Computed values

- fluorinated monoclinic HfO2(001), with 7.6 bridging F per nm², Si atom (bonded to 3 H and Si; 2.1 Å above the adsorbate-free surface's top heavy atom) of intact adsorbed Si2H6, coverage 0.95 per nm²: r2SCAN ΔSCF on r2SCAN+rVV10 geometries (remark: not checked against measurements; one of several forms of this termination; the surface is metastable, as it has a lower form) chemical shift ΔEb of the silicon 2p3/2 binding energy relative to silicon bonded to 3 hydrogen atoms and to silicon in Si2H6 vapour -0.30 eV, Si 2p3/2 BE shift due to initial-state effects (ref. Si bound to 3 H and Si in Si2H6 vapour) 0.90 eV, Si 2p3/2 final-state shift vs. Si with 3 H and one Si as nearest neighbors in Si2H6 vapor -1.20 eV